DFT results

When the CO/Pt(111) adsorption system is calculated with rev-vdW-DF2, the nearest-neighbour C_ads–Pt_surf distance is 2.10 angstrom and the length of the C–O bond in the adsorbed state is 1.19 angstrom.